IrTiZr(011) surface (space group Imma) | r²SCAN | surface energy 2.43 J/m²
SbScZr2(212) surface (space group P42/mmc) | r²SCAN | surface energy 1.28 J/m²
AlTi3N2 (space group P63/mmc), (10-12) surface | r²SCAN | surface energy 2.06 J/m²
SrPt2As2 (space group P21/c), (302) surface | r2SCAN+rVV10 | surface energy 0.90 J/m²